DFT results

vanadium chromium silicide V6Cr5Si [No. 71] by r2SCAN => mean Bader charge (V) 0.54 e, mean Bader charge (Cr) -0.39 e, mean Bader charge (Si) -1.31 e
PrGaO3 [Pnma] by r2SCAN => mean Bader charge (Pr) 2.22 e, mean Bader charge (Ga) 2.00 e, mean Bader charge (O) -1.41 e